## YRh2NiB (#123)
GGA-PBEsol results
elastic stiffness c33: 325.6 GPa
elastic stiffness c44: 64.90 GPa
unscreened plasma energy averaged over polarisation directions: 1.978 eV
intraband plasma energy for polarisation parallel to the basal plane: 2.176 eV
Drude plasma frequency for light polarized along c: 1.505 eV
ρ0λ averaged over transport directions: 81.17 10⁻¹⁶ Ω m²